Simulation summary

When V2B [I4/m] is calculated with r2SCAN meta-GGA, the calculated density is 5.99 g/cm3, the decomposition energy (negative if stable) is 48 meV per atom, the cohesion energy is 5.79 eV per atom and the DOS at E_F is 0.61 per eV per atom.
When CsSm2CuS4 [Cmcm] is calculated with r2SCAN+rVV10, the calculated density is 5.20 g/cm3 and the decomposition energy (negative if stable) is -18 meV per atom.
We ran r2SCAN meta-GGA on V6MoMn [P4/mmm] and found that its calculated density is 7.12 g/cm3, its decomposition energy (negative if stable) is 45 meV per atom, its cohesion energy is 4.67 eV per atom and its DOS at E_F is 1.11 per eV per atom.
We ran r2SCAN+U on SrCaCu(PO4)2 [P-1] and found that its calculated density is 3.89 g/cm3 and its decomposition energy (negative if stable) is 21 meV per atom.